Simulation summary

compound  case  method  remark  result
twofold-coordinated N with a dangling bond (bonded to two Si) near Si₃N₄/Al₀.₂₅Ga₀.₇₅N interfaces on polar Al₀.₂₅Ga₀.₇₅N faces  2.8 Å into the a-Si₃N₄ layer from interface 1 with the (0001) metal face of Al₀.₂₅Ga₀.₇₅N  HSE06 hybrid DFT  one site in one model; the glass itself may hold the carrier; this method missed its lab check  transition level above valence band of Al0.25Ga0.75N (+1/0) 0.69 eV
interstitial H near the SiO₂/Al₀.₂₅Ga₀.₇₅N interfaces on both polar faces  0.0 Å into the amorphous SiO2 from interface 2, the N face, (000-1), of Al0.25Ga0.75N against SiO2, bonded to 1 O at charge +1, bonded to 1 N at charge -1  r2SCAN meta-GGA  one site in one model; the H stays a proton, with its electrons on the stack's own atoms; its depth differs with its charge; the same calculation in HSE06 missed its lab check  transition level above valence band of Al0.25Ga0.75N (+1/-1) 2.49 eV
O-decorated V_N near the interface between Al₂O₃ and Al₀.₂₅Ga₀.₇₅N(0001)  1.5 Å inside Al₀.₂₅Ga₀.₇₅N from interface 1, Al₂O₃/Al₀.₂₅Ga₀.₇₅N on the (0001) Ga face  TASK  one site in one model; a metastable level in HSE06; the same calculation in HSE06 missed its lab check  transition level above valence band of Al0.25Ga0.75N (0/-1) 3.17 eV